Computed values

* Bi2LiNbO6 [R3], R3 order with 40% unlike pairs: PBEsol (remark: doubtful: a label or description may not fit the structure that was computed) average volume per atom 14.0 Å³ per atom
* Mg3Pb3Se2Te4 [P3m1]: HSE06 average volume per atom 36.5 Å³ per atom
* Ag2HgSSiTe3 [Cm]: MS-PBEl average volume per atom 29.8 Å³ per atom
* Mg2NY6 [Fm-3m]: r²SCAN+SOC average volume per atom 26.9 Å³ per atom
* AuCu2GaS4 [I-42m], +2% biaxial strain in the (001) plane: PBEsol average volume per atom 19.1 Å³ per atom
* Ge2PbTe4Tl2 [C2/m]: PBEsol average volume per atom 30.4 Å³ per atom
* Nb4PtRu5 [C2/m]: PET-MAD-S 1.6 (machine-learned potential) average volume per atom 15.6 Å³ per atom
* SrAl2S4 (strontium thioaluminate) [I422]: PET-MAD-S 1.6 (machine-learned potential) average volume per atom 23.6 Å³ per atom